Simulation summary

- TiNi₂Si₃ (R3m, #160): r²SCAN lattice constant a 3.834 Å, lattice constant c 19.27 Å, density 5.067 g/cm³, mean distance to the nearest neighbour 2.342 Å, shortest distance from Si to its first shell of neighbours 2.315 Å, longest distance from Si to its first shell of neighbours 2.751 Å